{"formula": "pristine Cu2O (111) facet", "case": "surface Cu atom (bonded to H and O; 0.8 Å below the adsorbate-free surface's top heavy atom) beside reacted trisilylamine (split into H8NSi3 (on Cu and O) and H (on Cu)), coverage = 0.81/nm2", "xc": "r2SCAN+rVV10", "remark": "another termination may be more stable; the surface is metastable, as it has a lower form; other products may be lower", "length of the Cu–H bond [angstrom]": 1.69, "length of the Cu–O bond [angstrom]": 1.93}
{"formula": "Cu(100) (clean surface)", "case": "surface Cu atom (bonded to H and 8 Cu, and to Si of the adsorbate; 0.1 Å above the adsorbate-free surface's top heavy atom) beside reacted SiH2Cl2 (split into ClH2Si (on Cu) and Cl (on Cu)), coverage = 0.99/nm2", "xc": "r2SCAN+rVV10", "remark": "other products may be lower", "length of the Cu–H bond [angstrom]": 1.70, "Cu-Cu bond length (min) [angstrom]": 2.49, "longest Cu–Cu bond [angstrom]": 2.63, "interatomic distance of the Cu-Si bond (substrate to adsorbate) [angstrom]": 2.37}